DFT results

crystal & system & theory & remark & binding energy offset of the zirconium 3d5/2 photoemission peak from the substrate's own peak [eV] \\
\hline
hydroxylated monoclinic ZrO$_2$ (-111) facet with 4.5 μ-OH groups per nm² & surface Zr atom (bonded to 6 O, and to Cl of the adsorbate; 1.5 Å below the adsorbate-free surface's top heavy atom; one of 2 alike) beside intact adsorbed SiHCl3, coverage 0.75 per nm² & HSE06 ΔSCF on r2SCAN+rVV10 geometries & its lab check passed, but had no case like this; at best metastable, as a reacted form is lower; a bond of the surface opens; less sure for a transition metal in a compound & 0.18 \\